First-principles data

compound, space group, case, theory, remark, formation energy [eV]
ordered In₀.₂Ga₀.₈As₀.₂Sb₀.₈, "Cm, #8", "As_Sb⁰ (site 3 of 4), 30-atom cell, from the pure elements", LAK, doubtful: it includes the strain energy of another functional's geometry, -0.5
ZrHf₅N₆, "R32, #155", "v_Zr⁰, 48-atom cell, from the pure elements", r2SCAN+SOC, doubtful: it includes the strain energy of another functional's geometry, 3.6
Li₅HF₄, "R-3m, #166", "v_Li⁰ (site 2 of 3), 40-atom cell, from the pure elements", DFT-HSE06, doubtful: it includes the strain energy of another functional's geometry, 4.3
Al₂AuAgO₄, "P-6m2, #187", "v_Au⁰, 32-atom cell, from the pure elements", SCAN, doubtful: it includes the strain energy of another functional's geometry, 0.1
ordered W₀.₅Mo₀.₅AsBr, "P3m1, #156", "v_As⁰ (next to 3 Mo), 24-atom cell, from the pure elements", rev-vdW-DF2, doubtful, 2.6
In₃WTi₄, "P4/mmm, #123", "v_In⁰ (13-fold site), 32-atom cell, from the pure elements", PET-OMat-S (machine-learned potential), -, 1.9
ordered Sc₇Hf₀.₅Ti₀.₅, "Amm2, #38", "Hfᵢ⁰, 32-atom cell, from the pure elements", DFT-PBEsol, -, 1.9
Ni₅Ir, "Amm2, #38", "v_Ni⁰ (site 3 of 5), 36-atom cell, Ni-rich", PET-OMat-S (machine-learned potential), -, 1.3
Al₄NiIrRu₄, "P4mm, #99", "v_Ru⁰ (site 1 of 4), 40-atom cell, from the pure elements", DFT-HSE06, doubtful: it includes the strain energy of another functional's geometry, 1.8
Zn₂Sr₂Sb₂O, "P6₃/mmc, #194", "v_O⁰, 42-atom cell, from the pure elements", DFT (LDA), doubtful: it includes the strain energy of another functional's geometry, 4.3
Cu₅Au, "P-62m, #189", "v_Cu⁰ (next to 2 Au and 10 Cu), 36-atom cell, Cu-rich", optB88-vdW, doubtful: it includes the strain energy of another functional's geometry, 0.6
TaTi₃C₂N₂, "R-3m, #166", "v_Ti⁰ (next to 6 N), 32-atom cell, from the pure elements", DFT-r2SCAN, -, 3.9
Cu₄Mg₂Ca, "I4/mmm, #139", "v_Ca⁰, 28-atom cell, from the pure elements", AM05, doubtful: it includes the strain energy of another functional's geometry, 3.5
Hf₆C₅, "R-3m, #166", "v_Hf⁰ (site 1 of 3), 33-atom cell, C-rich", PET-MAD-S 1.6 (machine-learned potential), -, 2.0
GaIr₇, "Fm-3m, #225", "Ir_Ga⁰, 32-atom cell, Ga-rich", OFR2, doubtful: it includes the strain energy of another functional's geometry, 0.7
SnN2, Pa-3, "neutral H interstitial, 24-atom cell, Sn-rich", DFT-HSE06, doubtful: it includes the strain energy of another functional's geometry, 2.9
Sn₈Co, "P31m, #157", "v_Sn⁰ (next to 1 Co and 8 Sn), 27-atom cell, Co-rich", DFT-r2SCAN, -, 0.2
BSe, -, "neutral B-on-Se antisite in a sheet, 36-atom cell, B-rich", TM, doubtful: it includes the strain energy of another functional's geometry, 2.8
ordered Ge₁.₅Si₁.₅C, "Pmm2, #25", "v_Si⁰ (site 1 of 3), 32-atom cell, from the pure elements", TM, doubtful: it includes the strain energy of another functional's geometry, 0.3
KInSbH, R3m, "neutral K vacancy, 52-atom cell, from the pure elements", DFT-r2SCAN, doubtful, 2.3
Co₂FeCr, "P4/mmm, #123", "Co_Cr⁰, 32-atom cell, from the pure elements", DFT-r2SCAN, "doubtful: the run may have ended in a false, metastable or unconverged electronic or spin state", 4.3
IrCo3Ni4, C2/m, "neutral Ni vacancy (next to 5 Co, 1 Ir and 6 Ni), 32-atom cell, from the pure elements", DFT-r2SCAN, -, 1.6
Al₃B₂As₅, "Cm, #8", "v_B⁰, 30-atom cell, from the pure elements", DFT (LDA), doubtful: it includes the strain energy of another functional's geometry, 1.4
Al₃Pd₄La₂Si, "P-4m2, #115", "v_Pd⁰ (site 1 of 3), 30-atom cell, from the pure elements", GAM, doubtful: it includes the strain energy of another functional's geometry, 2.5